Simulation summary

Compound & Symmetry & Case & Method & Remark & Pair interaction energy E$_{int}$ (negative values indicate attraction) [eV] \\
\hline
TaMo$_{7}$Ga$_{4}$C$_{4}$ & P-6m2 & middle pair & HSE12s & doubtful: it includes the strain energy of another functional's geometry & -0.088 \\